Simulation summary

crystal, symmetry, case, functional, result
HfSiC2, Pmn2_1, -, DFT-r2SCAN, atomic volume 11.4 Å³ per atom
GaB2P3, P3m1, -, rev-vdW-DF2, atomic volume 14.4 Å³ per atom
La4Sc, R-3m, pressure: 2 GPa, rMS-RPBEl, atomic volume 32.0 Å³ per atom
Ra2SrHf2O7, I4/mmm, -, HLE16, ε_∞ (isotropic average) 3.866; long-wavelength refractive index n_∞ averaged over polarisation directions 1.966; extraordinary minus ordinary refractive index -0.009